First-principles data

We ran DFT-PBEsol on the (110) facet of Ti₂V₂Mn (space group I4/mmm) (4.3 Å thick) and found that its calculated band gap is 0.00 eV.
When Na₃LuAs₂ (space group C2/m) is calculated with DFT-r2SCAN, the calculated band gap is 1.15 eV.
We ran DFT-HSE06 on the (100) facet of YCu₄Zn₂ (space group I4/mmm) (12.7 Å thick) and found that its calculated band gap is 0.00 eV.
When the (010) surface of In2SnMoO8 (space group Cmmm) (10.4 Å film) is calculated with HSE12, the calculated band gap is 2.73 eV.